rev-vdW-DF2//r2SCAN+rVV10 predicts that the (111) surface of cubic bixbyite In2O3, initially clean, following adsorption of 5.1 HBr nm⁻² (periodic surface cell, 1.78 nm² in area) (remark: a rebuilt layer, which a real surface needn't reach) has a change in vacuum level on surface modification, aligned to the potential in the slab interior of 0.72 eV.

HSE06//r2SCAN+rVV10 gives HCl/GeO2(110) (rutile, 1.9 molecules nm⁻² adsorbed on the clean surface) (periodic surface cell, 1.07 nm² in area) (remark: sensitive to the slab's thickness) a change in vacuum level on surface modification, aligned to the potential in the slab interior of -0.21 eV.

HSE06//r2SCAN+rVV10 gives a rearranged, otherwise clean β-Si3N4(0001) slab with HF adsorbed at an areal density of 4.7 nm⁻² (periodic surface cell, 1.50 nm² in area) (remark: a rebuilt layer, which a real surface needn't reach) a change in vacuum level on surface modification, aligned to the potential in the slab interior of -0.21 eV.

RPBE//r2SCAN+rVV10 predicts that Cl-covered Si(111) at 15.6 Cl atoms/nm², starting from the clean (2×2) reconstruction with adatoms and rest atoms (periodic surface cell, 1.53 nm² in area) (remark: a rebuilt layer, which a real surface needn't reach; r2SCAN+rVV10 missed its lab check on level shifts) has a change in vacuum level on surface modification, aligned to the potential in the slab interior of 0.99 eV.

HSE06//r2SCAN+rVV10 predicts that initially bare monoclinic WO3(001), after replacing 1.8 O per nm² by S (1.08 nm² cell) has a change in vacuum level on surface modification, aligned to the potential in the slab interior of -0.49 eV.

RPBE//r2SCAN+rVV10 gives the initially clean wurtzite ZnO(10-10) surface after adsorption of 6.0 H atoms per nm² (periodic surface cell, 1.34 nm² in area) a change in vacuum level on surface modification, aligned to the potential in the slab interior of 0.43 eV.

rev-vdW-DF2//r2SCAN+rVV10 predicts that initially clean MgO(100) with 8.5 nm⁻² O exchanged for S (periodic surface cell, 1.41 nm² in area) (remark: a rebuilt layer, which a real surface needn't reach) has a change in vacuum level on surface modification, aligned to the potential in the slab interior of 1.39 eV.

HSE06//r2SCAN+rVV10 predicts that Ge(111), with one Cl on each top Ge atom, after adsorbing 4.8 Cl per nm² (1.25 nm² cell) (remark: a rebuilt layer, which a real surface needn't reach; r2SCAN+rVV10 missed its lab check on level shifts) has a change in vacuum level on surface modification, aligned to the potential in the slab interior of 0.01 eV.